Computed values

crystal	functional	magnetization M [μB per atom]
pyroxene LiGe$_{2}$VO$_{6}$	r²SCAN	0.0